Computed values

PET-OMat-S (machine-learned potential) predicts that MoNi₅ in #65 has a formation energy per atom of -0.1 eV per atom. GGA-PBEsol gives Be₂Mg₅ZnS₈ in #5 (remark: doubtful: it relaxed to a cell whose proportions differ from the given one's by over 8%) a formation energy per atom of -1.2 eV per atom.